Hg6CdTe7 (Cm, monoclinic)
functional: HSE06
calculated gap between filled and empty levels: 0.042 eV